First-principles data

compound	symmetry	system	theory	result
TaSe₅	Cmcm	-	HSE06+D3(BJ)	volume per atom 23 Å³/atom
Co₃AuNi₄	Cm	-	GGA-PBEsol	total magnetic moment per atom 1.0 Bohr magnetons per atom
Ga₃In₄As₄Sb₃	R3m	(0001)-plane biaxial strain: +2%	HSE	calculated lowest direct bandgap 0.229 eV
AsOF	Cc	+3% biaxial (100) strain at constant perpendicular cell length	rVV10	hole eff. mass (directional harmonic avg.) 1.455 m0; E(ε) − E(0) 4.004 meV per atom; mean in-plane stress σ_∥ (positive = tensile) 1.189 GPa
Rb3CoH6	Fm-3m	-	MS2	formation enthalpy -0.3 eV atom⁻¹
CaPt2ZnSn	P4/nmm	-	r2SCAN-L	volume per atom 21 Å³/atom
Cd₄HfSiO₈	P2/m	-	GGA-PBEsol	volume per atom 12 Å³/atom
C₂₀H₁₈	C2	(001)-plane biaxial strain: +3.6%	r2SCAN+D3(BJ)	calculated lowest direct bandgap 3.350 eV
BaCu₂GeS₄	I222	-	PET-OMAD-S (machine-learned potential)	formation enthalpy -0.8 eV atom⁻¹
Sc₃ZnC	Cmcm	-	MACE-MPA-0 (machine-learned potential)	volume per atom 18 Å³/atom
In6Rh2Pt	P-3m1	-	GGA-PBEsol	DOS within ~0.2 eV of E_F 0.502 states/eV per atom
Hg₃SeTe₂	I4̄m2	+3.6% shear deformation between [100] and [001]	LDA	E(ε) − E(0) 2.616 meV per atom; shear stress σ_s 0.743 GPa